Computed values

P_Si at the (011) twin boundary of MnP-type NiSi, substituting for Si 2.0 Å from the boundary plane, one solute atom per 0.66 nm² by r²SCAN (remark: not checked against measurements) → segregation energy from a substitutional site in bulk NiSi (negative if bound) -0.11 eV